Calculated properties

low-density amorphous InGaZnO₄ (4.75 g/cm³), Ga atom (bonded to 4 O; 3.20 Å from the defect) at an O vacancy (charge +2; the missing O was bonded to 1 In, 1 Ga and 1 Zn; nearest metals Zn at 1.9 Å, In at 2.2 Å, Ga at 2.5 Å, Ga at 3.2 Å and Ga at 3.3 Å) | LAK on r2SCAN geometries (remark: such values missed their lab check; a learned potential made the glass) | quadrupole coupling C_Q of ⁷¹Ga: 17.5 MHz